[r²SCAN with HSE06 band edges] double perovskite Sr2InTaO6, point defect v_Ta, in the growth environment that most promotes this defect: E_f(q = +3, EF = E_VBM) = 2.61 eV, E_f(q = +2, EF = E_VBM) = 3.70 eV, E_f(q = 0, EF = E_VBM) = 7.25 eV, E_f(q = -1, EF = E_VBM) = 9.00 eV, E_f(q = -2, EF = E_VBM) = 11.46 eV
[r²SCAN with HSE06 band edges] wollastonite-type calcium metagermanate, point defect Sb_Ge, 2i site, fractional coordinates 0.23, 0.11, 0.32, growth regime where this defect forms most readily: E_f(q = +1, EF = E_VBM) = -1.29 eV, E_f(q = 0, EF = E_VBM) = 1.86 eV, E_f(q = -1, EF = E_VBM) = 5.35 eV
[r²SCAN with HSE06 band edges] Ca2 La1 Nb1 O6 in R3, point defect Zr_La, in the growth environment that most promotes this defect (remark: further charges may be stable): E_f(q = 0, EF = E_VBM) = 0.88 eV
[r²SCAN with HSE06 band edges] BaAs2O6 in C2/c, interstitial Ba, in the growth that favours it most (remark: further charges may be stable): E_f(q = +2, EF = E_VBM) = -0.91 eV, E_f(q = +1, EF = E_VBM) = 2.49 eV, E_f(q = 0, EF = E_VBM) = 4.98 eV
[r²SCAN+rVV10 with HSE06 band edges] Sb2 Se2 Te1 in R3m, point defect Mn_Sb, Wyck. 3a, frac. coords. 0 0 0.21, most defect-favoring growth limit (remark: further charges may be stable): E_f(q = -1, EF = E_VBM) = 0.25 eV
[r²SCAN with HSE06 band edges] rutile titanium(IV) oxide in P42/mnm, point defect C_Ti, in the growth environment that most promotes this defect: E_f(q = +4, EF = E_VBM) = -1.49 eV, E_f(q = +3, EF = E_VBM) = -0.23 eV, E_f(q = 0, EF = E_VBM) = 1.31 eV
[r²SCAN with HSE06 band edges] rutile tin(IV) oxide, point defect Zn_i, in the growth environment that most promotes this defect (remark: further charges may be stable): E_f(q = +1, EF = E_VBM) = -0.68 eV
[r²SCAN+rVV10 with HSE06 band edges] α-Bi2O2(SeO3), point defect Sn_Bi, 4c site (0.38, 0.25, 0.47), most favorable growth conditions for this defect: E_f(q = +1, EF = E_VBM) = -0.59 eV
[r²SCAN with HSE06 band edges] inverse spinel magnesium orthostannate in Imma, substitutional vanadium impurity at the tin site, in the growth environment that most promotes this defect: E_f(q = 0, EF = E_VBM) = 0.24 eV
[r²SCAN with HSE06 band edges] Ca4MgSi2N6 in Fddd, Mg on Ca's site, site 16g at 0.12 0.12 0.29, in the growth that favours it most: E_f(q = 0, EF = E_VBM) = 0.66 eV
[r²SCAN with HSE06 band edges] CrVO4-type indium orthovanadate, point defect Va_O, 8f position, fractional coordinates 0, 0.25, 0.05, synthesis conditions most favouring the defect: E_f(q = +2, EF = E_VBM) = -3.20 eV
[r²SCAN with HSE06 band edges] luzonite-type Ga3AlAs4, point defect Ga_i, in the growth environment that most promotes this defect (remark: further charges may be stable): E_f(q = +3, EF = E_VBM) = 1.31 eV